* Bi, thin (0001)-oriented layer, approximately 8 Å thick, with Sn on the outermost Bi sites: HSE06 computed band gap 0.0 eV
* O2Si(010) surface (Cc), t_film = 4.3 Å: HSE06@PBE electron affinity 2.3 eV [lab value: O2Si (amorphous): electron affinity 0.9 eV (298 K)]
* magnesium zinc oxide Mg2ZnO3 (P-3m1), neutral Zn_Mg defect, relative to the pure elements, supercell of 24 atoms: PET-OMat-S (machine-learned potential) energy of formation 2.8 eV
* LiAg2Ge (Fm-3m), (110) surface, 4.5 Å film: PBE electronic density of states near the Fermi level (within about 0.2 eV) 0.345 states/eV per atom
* Cu2GaAlO4 (C2/m), neutral H interstitial, under +2.4% of biaxial strain in the (10-10) plane, 32-atom cell: r²SCAN+rVV10 (remark: doubtful: the moment doesn't fit the electron count, so bands are partly filled on this k-mesh) computed energy gap between occupied and unoccupied states 0.000 eV
* molybdenum rhenium telluride Mo3ReTe8 (Pmm2), neutral Mo_Te defect (site 4 of 4), relative to the pure elements, supercell of 24 atoms: r²SCAN+rVV10 energy of formation 4.4 eV
* RbSrCO3F (P-6m2), (11-20) surface, 7.9 Å film: r2SCAN electron affinity 1.3 eV
* AsGa3PSb(11-20) surface (P3m1), t_film = 8.1 Å: LDA computed band gap 0.8 eV
* intermetallic Pb3Sn, thin (0001)-oriented layer, approximately 11 Å thick, with In on the outermost Pb sites: r2SCAN (remark: doubtful) electronic density of states near the Fermi level (within about 0.2 eV) 0.421 states/eV per atom
* BiSbI6 (R3), sheet, 3 layers: HSE06@PBE computed direct band gap 2.787 eV
* L12 In3Y: PBEsol heat of formation -0.5 eV/atom
* indium gallium aluminum antimonide InGaAlSb3 (Imm2): HSE06@PBE computed band gap 0.9 eV
* Ti2S3Se (P3m1), neutral S vacancy (site 3 of 3), 24-atom cell, from the pure elements: r2SCAN (remark: doubtful: it includes the strain energy of another functional's geometry) energy of formation 2.9 eV
* TaRu2Al (P4/mmm), (110) surface, 8.8 Å film: PBE WF 4.7 eV
* ordered Sn0.25Ge0.75 (Fmm2), neutral V_Ge defect (next to 3 Ge and 1 Sn), 32-atom supercell, Sn-rich conditions: PW91 (remark: doubtful: it includes the strain energy of another functional's geometry) energy of formation 1.2 eV
* bismuth telluride Bi2Te3, two-dimensional crystal: HSE06 computed largest energy gap near the Fermi level 1.441 eV, computed energy gap between occupied and unoccupied states 1.441 eV
* CrB4 (Immm), (110) surface, 4.9 Å film: PBEsol (remark: doubtful) surface energy per unit area 2.7 J/m2
* ordered Sn0.25Si0.75 (C2/m): PBE0@PBE computed direct band gap 1.727 eV
* C3Ge2Sn3 (Cmm2): LDA mean atomic volume 18 Å^3/atom
* As2BiGa2In (P3m1), Sn_Bi defect, 1 out of 4: PBE (remark: doubtful) electronic density of states near the Fermi level (within about 0.4 eV) 0.168 states/eV per atom
* V3Al3Bi2Sb (C2): PBE mean atomic volume 18 Å^3/atom
* GaAl4As4Sb (R3m): PBE lattice parameter a 4.127 Å, lattice constant c 50.60 Å, theoretical density 3.999 g cm⁻³, mean nearest-neighbour distance 2.501 Å, separation of the closest pair of atoms 2.482 Å
* MoSSe (P-3m1), Re_Mo defect, (0001) biaxial strain ε_∥ = -3% (ordered-cell indexing), 1 of 8 sublattice sites: r²SCAN+rVV10 (remark: doubtful: it includes the strain energy of another functional's geometry) energy of substitution 1.7 eV
* scandium aluminum gallium oxide ScAl3Ga4O12 (R3): PBEsol computed band gap 4.0 eV